crystal & symmetry & functional & result \\
\hline
YCu₉In₂ & R-3m, no. 166 & r2SCAN meta-GGA & occupation n_5p per In atom 2.6; centre of gravity of the occupied In 5p states with respect to the Fermi energy -3.69 eV \\
CaP₂O₆ & Cc, no. 9 & r2SCAN meta-GGA & stiffness matrix element C44 41.0 GPa; stiffness matrix element C55 45.9 GPa; stiffness matrix element C66 40.3 GPa; stiffness matrix element C15 16.5 GPa; stiffness matrix element C25 -12.3 GPa; stiffness matrix element C35 20.3 GPa \\